Computed values

## UGe2 (uranium digermanide) [Cmmm, orthorhombic], biaxial ε_∥ = +4.5%, (100) plane
HSEsol results
calculated energy band gap: 0.0 eV
experiment: unstrained UGe2 (orthorhombic, Cmmm): band gap = 0 eV (a metal, no gap)

## Si3Ge2Sn [I-4m2, tetragonal]
DFT-r2SCAN results
bulk modulus K: 77 GPa